According to r2SCAN, Mn3ScN4 (Pm-3m) has a formation energy ΔEcp relative to the most competing phases of 43 meV per atom and a DOS at EF of 0.24 per eV per atom.

According to r2SCAN, CoNiSi2 (P21/m) has a formation energy ΔEcp relative to the most competing phases of 30 meV per atom and a DOS at EF of 0.33 per eV per atom.

At the r2SCAN level, Zr10Pb3B16 (P3m1) shows a formation energy ΔEcp relative to the most competing phases of 31 meV per atom.

At the r2SCAN level, YSc2PbN (P4/mmm) shows a formation energy ΔEcp relative to the most competing phases of 119 meV per atom and a DOS at EF of 0.69 per eV per atom.

According to r²SCAN+rVV10, TlInCl2 (P213) has a formation energy ΔEcp relative to the most competing phases of 48 meV per atom.

According to r2SCAN, NbTcO4 (Pbcn) has a formation energy ΔEcp relative to the most competing phases of 41 meV per atom and a DOS at EF of 0.06 per eV per atom.

According to r2SCAN, MnSc4AlNb6O24 (P-1) has a formation energy ΔEcp relative to the most competing phases of 16 meV per atom.

At the r2SCAN level, LiBaAl3N4 (P42/m) shows a formation energy ΔEcp relative to the most competing phases of 38 meV per atom.

At the r2SCAN level, MgTaCoOs (F-43m) (remark: with spin-orbit coupling) shows a formation energy ΔEcp relative to the most competing phases of 51 meV per atom.

According to r2SCAN, NaTa9Bi2 (P4/mmm) (remark: with spin-orbit coupling) has a formation energy ΔEcp relative to the most competing phases of 51 meV per atom.

At the r²SCAN+rVV10 level, NaTaTe2 (P21/m) shows a formation energy ΔEcp relative to the most competing phases of 30 meV per atom and a crystal binding energy relative to isolated atoms of 4.26 eV atom⁻¹.

According to r2SCAN, K4Li3Tl2Ga3F18 (P-3m1) has a formation energy ΔEcp relative to the most competing phases of 6 meV per atom.

According to r²SCAN+U, Cu5AuGe5BO18 (P1) has a formation energy ΔEcp relative to the most competing phases of 75 meV per atom.

According to r²SCAN+rVV10, Sc3ZrGaSi2Te (Cmcm) has a formation energy ΔEcp relative to the most competing phases of 42 meV per atom, a crystal binding energy relative to isolated atoms of 5.18 eV atom⁻¹ and a DOS at EF of 0.51 per eV per atom.

At the r2SCAN level, Bi3AsO6 (P-1) (remark: with spin-orbit coupling) shows a formation energy ΔEcp relative to the most competing phases of 43 meV per atom.

According to r2SCAN, ZrZn3 (Pm-3m) has a formation energy ΔEcp relative to the most competing phases of 40 meV per atom and a DOS at EF of 0.62 per eV per atom.